Calculated properties

Formula & Space group & System & Theory & Theoretical band gap [eV] & measured \\
\hline
tungsten monocarbide & - & slab cut parallel to the (11$\bar{2}$0) plane, ~9 Å thick & r2SCAN meta-GGA & 0.00 & - \\
γ-cuprous bromide & F$\bar{4}$3m, cubic & - & PBE0 & 2.97 & band gap = 3.08 eV \\
ordered PbS$_{0.2}$Se$_{0.8}$ & Immm, orthorhombic & (100) slab, 8.7 Å thick film & rSCAN & 1.37 & - \\
β-MgCl2 & P-3m1 & sheet, 2 layers & PBE0@PBE & 8.04 & bulk MgCl2 (R-3m): band gap = 9.2 eV \\
TiFe & Pm-3m & - & AM05 & 0.00 & band gap = 0 eV (CsCl type, a metal, no gap) \\
NiRu$_{3}$GeSi & Pmn2$_{1}$, orthorhombic & - & r2SCAN meta-GGA & 0.00 & - \\
SnGeSSe & R3m & (11-20) surface, 8.0 Å film & DFT (PBE) & 0.93 & - \\
MgPbSSe & R3m & (11-20) surface, 4.0 Å film & HSE06@PBE & 3.29 & - \\